Computed values

CdPTe3 (C2/m), -0.75% uniaxial strain along [100] | PBE+D3(BJ) | me* 0.33 m₀
rhombohedral MgTiO3 (R3m) | vdW-DF-cx | me* 0.45 m₀
monoclinic Pb3ZrTi2O9 (Pm) | revPBE (remark: doubtful) | me* 0.97 m₀
trigonal GeSi3O8 (P3), +0.8% uniaxial strain parallel to [0001] | PBEsol | me* 0.63 m₀
rhombohedral In3AlO6 (R3), shear strain of +3.6% between the [1-100] and [0001] directions | PBE | me* 0.19 m₀
cubic YAl3N4 (Pm-3m), keeping the ScAl3N4 lattice | WC | me* 0.31 m₀
SbNbC2, 2D slab, ΔL/L0 = +2.4% along the in-plane direction orthogonal to a shortest lattice vector, other dimensions clamped | PBE+SOC | me* 0.28 m₀
tetragonal Li2Si2O5 (I41/a) | PBEsol | me* 0.67 m₀
WMoS4, 2D slab | r2SCAN | me* 0.38 m₀
trigonal Mo2S2SeTe (P3m1), biaxial ε∥ = +1%, (0001) plane | r2SCAN+rVV10 (remark: doubtful: the gap is so narrow that the bands may be inverted) | me* 0.64 m₀
orthorhombic Sn4Ge2HfSiO16 (Fmmm), shear strain of +1.2% between the [001] and [010] directions | PBE | me* 0.22 m₀
rhombohedral Sn2GeSiO6 (R3) | WC | me* 0.89 m₀